DFT results

| Compound | Symmetry | Method | Result |
|---|---|---|---|
| NbSiO$_{4}$ | I4$_{1}$/amd | r2SCAN | maximum local moment m$_{max}$ 0.54 Bohr magnetons; magnetization 0.00 T; magnetic energy difference ΔE = E$_{other}$ − E$_{FM}$ (lowest-energy other order) -13 meV per magnetic atom |
| WFe$_{5}$P$_{3}$ | Amm2 | r2SCAN | maximum local moment m$_{max}$ 2.90 Bohr magnetons; magnetization 1.31 T; magnitude of the spin polarisation of the Fermi-level density of states 46 %; magnetic energy difference ΔE = E$_{other}$ − E$_{FM}$ (lowest-energy other order) 25 meV per magnetic atom |